Calculated properties

| crystal | space group | theory | result |
|---|---|---|---|
| MgCo$_6$Ge$_6$ | #71 | r2SCAN | imaginary part of the interband dielectric function at 3 eV 12; imaginary part of the interband dielectric function at 5 eV 16 |
| Pt2SnSi | Pmmn | r2SCAN | imaginary part of the interband dielectric function at 3 eV 8.6; imaginary part of the interband dielectric function at 5 eV 9.0 |
| Fe$_2$GaSi | #221 | r2SCAN | imaginary part of the interband dielectric function at 0.5 eV 13; imaginary part of the interband dielectric function at 0.75 eV 7.6; imaginary part of the interband dielectric function at 1 eV 5.6; imaginary part of the interband dielectric function at 1.25 eV 6.7; imaginary part of the interband dielectric function at 1.5 eV 12; imaginary part of the interband dielectric function at 2 eV 22 |
| Ti$_2$RuGe$_2$ | #127 | r2SCAN | imaginary part of the interband dielectric function at 0.5 eV 36; imaginary part of the interband dielectric function at 0.75 eV 43; imaginary part of the interband dielectric function at 1 eV 37; imaginary part of the interband dielectric function at 1.25 eV 32; imaginary part of the interband dielectric function at 1.5 eV 28; imaginary part of the interband dielectric function at 2 eV 21 |
| HoZn$_2$ | #74 | r2SCAN | imaginary part of the interband dielectric function at 0.5 eV 59; imaginary part of the interband dielectric function at 0.75 eV 57; imaginary part of the interband dielectric function at 1 eV 41; imaginary part of the interband dielectric function at 1.25 eV 24; imaginary part of the interband dielectric function at 1.5 eV 20; imaginary part of the interband dielectric function at 2 eV 12 |
| ScHf$_3$N$_2$ | #164 | r2SCAN | imaginary part of the interband dielectric function at 0.5 eV 24; imaginary part of the interband dielectric function at 0.75 eV 21; imaginary part of the interband dielectric function at 1 eV 18; imaginary part of the interband dielectric function at 1.25 eV 18; imaginary part of the interband dielectric function at 1.5 eV 9.1; imaginary part of the interband dielectric function at 2 eV 14 |
| Ba$_2$SbAs | #8 | r²SCAN+rVV10 | imaginary part of the interband dielectric function at 3 eV 8.0; imaginary part of the interband dielectric function at 5 eV 7.3 |
| Ti$_2$NiPt | #59 | r2SCAN | imaginary part of the interband dielectric function at 3 eV 22; imaginary part of the interband dielectric function at 5 eV 9.5 |